C<sub>14</sub>H<sub>11</sub>FN<sub>2</sub>OS (space group P-1, #2) was studied in r²SCAN+rVV10 shifted to the HSE06 gap, where its onset of direct absorption at 10 per μm equals 3.93 eV. C<sub>36</sub>H<sub>36</sub>N<sub>2</sub>Si<sub>2</sub> (space group P-1, #2) was studied in r²SCAN+rVV10 shifted to the HSE06 gap, where its onset of direct absorption at 10 per μm equals 2.71 eV. Within r²SCAN+U shifted to the HSE06 gap, Co<sub>3</sub>O<sub>2</sub>F<sub>4</sub> (space group P2<sub>1</sub>/c, #14) is found to have an onset of direct absorption at 10 per μm of 2.54 eV. ZnGaVO<sub>4</sub> (space group C2/m, #12) was studied in r²SCAN+U shifted to the HSE06 gap, where its onset of direct absorption at 10 per μm equals 5.39 eV. Within r²SCAN+rVV10 shifted to the HSE06 gap, Na<sub>3</sub>CaEu<sub>2</sub>BiSb<sub>2</sub> (space group Amm2, #38) is found to have an onset of direct absorption at 10 per μm of 1.98 eV. Within r²SCAN+rVV10 shifted to the HSE06 gap, Rb<sub>3</sub>ZrS<sub>3</sub> (space group C2/m, #12) is found to have an onset of direct absorption at 10 per μm of 1.53 eV. Within r²SCAN+rVV10 shifted to the HSE06 gap, RbKSnBr<sub>4</sub> (space group I4mm, #107) is found to have an onset of direct absorption at 10 per μm of 2.00 eV. CaAgZnF<sub>6</sub> (space group P4<sub>2</sub>nm, #102) was studied in r²SCAN shifted to the HSE06 gap, where its onset of direct absorption at 10 per μm equals 2.56 eV. Within r²SCAN+rVV10 shifted to the HSE06 gap, NaAuUSe<sub>3</sub> (space group Cmcm, #63) is found to have an onset of direct absorption at 10 per μm of 2.96 eV. RbInSnAs<sub>2</sub> (space group C2/m, #12) was studied in r²SCAN+rVV10 shifted to the HSE06 gap, where its onset of direct absorption at 10 per μm equals 1.04 eV. FrNpSe2 (space group P63/mmc) was studied in r²SCAN+rVV10 shifted to the HSE06 gap, where its onset of direct absorption at 10 per μm equals 2.09 eV. Ta<sub>2</sub>WO<sub>6</sub> (space group P4<sub>2</sub>/mnm, #136) was studied in r²SCAN+U shifted to the HSE06 gap, where its onset of direct absorption at 10 per μm equals 1.95 eV and its direct absorption at 589 nm equals 28 per μm. MnO(SeO<sub>4</sub>) (space group C2/c, #15) was studied in r²SCAN+U shifted to the HSE06 gap, where its onset of direct absorption at 10 per μm equals 2.56 eV. SrMn3O(PO4)3 (space group P21/m) was studied in r²SCAN+U shifted to the HSE06 gap, where its onset of direct absorption at 10 per μm equals 3.45 eV. ZrIBr (space group P2<sub>1</sub>/m, #11) was studied in r²SCAN+rVV10 shifted to the HSE06 gap, where its onset of direct absorption at 10 per μm equals 1.25 eV. C14H11EuN2O11 (space group P-1) was studied in r²SCAN+rVV10 shifted to the HSE06 gap, where its onset of direct absorption at 10 per μm equals 5.28 eV. Within r²SCAN shifted to the HSE06 gap, Sn<sub>2</sub>(SO<sub>4</sub>)<sub>3</sub> (space group P-1, #2) is found to have an onset of direct absorption at 10 per μm of 6.14 eV. Within r²SCAN+rVV10 shifted to the HSE06 gap, KAtBr<sub>2</sub> (space group R-3m, #166) is found to have an onset of direct absorption at 10 per μm of 4.30 eV. Na<sub>2</sub>AgUCl<sub>8</sub> (space group P2/m, #10) was studied in r²SCAN+U shifted to the HSE06 gap, where its onset of direct absorption at 10 per μm equals 3.43 eV. Within r²SCAN shifted to the HSE06 gap, CsAgTcF<sub>6</sub> (space group P-31c, #163) is found to have an onset of direct absorption at 10 per μm of 4.84 eV. AuPuBr<sub>6</sub> (space group C2/m, #12) was studied in r²SCAN+rVV10 shifted to the HSE06 gap, where its onset of direct absorption at 10 per μm equals 2.31 eV. K<sub>2</sub>MgPu<sub>3</sub>O<sub>12</sub> (space group P-1, #2) was studied in r²SCAN shifted to the HSE06 gap, where its onset of direct absorption at 10 per μm equals 3.66 eV.